Calculated properties

According to r²SCAN, VS4I in P-1, no. 2 has a modulus of rigidity of 7 GPa and an E of 17 GPa.
According to r²SCAN, Li2MgSiO4 in Pc has a lowest E_f (antisite pair) of 0.51 eV.
At the r²SCAN level, half-Heusler NiMgSb shows a formation energy from the elements of -0.4 eV/atom.
According to PBEsol, Ti4ZnN3 in P6_3/mmc, no. 194 has a crystal density of 5.64 g/cm³, a decomposition energy (negative if stable) of 33 meV/atom and a total DOS at the Fermi energy of 0.55 per eV per atom.
According to r²SCAN, a dilute Sc solute in ReNb in Cmmm, no. 65 has a dissolution energy of scandium of -0.11 eV, a ΔH_sol(Sc) at saturation of 0.79 eV and a volume change per Sc solute atom of 0.7 Å3.
At the r²SCAN+U, at the ground state's structure level, Ba2Mg2(PO4)2(SeO3) in P21/c shows an estimated depth of the Ce³⁺ 5d level below the conduction band edge of 0.93 eV.
According to r²SCAN, ZrTa2Pd9 in I4/mmm has a crystal density of 12.60 g/cm³, a decomposition energy (negative if stable) of 14 meV/atom, an energy of cohesion of 5.46 eV/atom and a total DOS at the Fermi energy of 0.31 per eV per atom.
According to r²SCAN, Cu12RhO16P3 in P1, no. 1 (remark: the magnetic order is undecided) has a net spin moment of 0.0 μB per atom.
According to r²SCAN, a (10-1) slab of Ti7GeNb8Sb8O48 in P1, no. 1 has a surface energy σ of 0.9 J/m².
According to band alignment in G0W0 (on r²SCAN's bands), a (010) slab of wurtzite-kesterite ZnAg2SiS4 has a G0W0 ionization potential of 7.11 eV and an E_vac − E_CBM (G0W0, most stable face) of 3.98 eV.
According to r²SCAN, Al3Th in P6_3/mmc, no. 194 has a modulus of rigidity of 46 GPa and an E of 118 GPa.
According to r²SCAN, the (0001) surface of GdCuIn in P-62m has a surface energy σ of 1.3 J/m².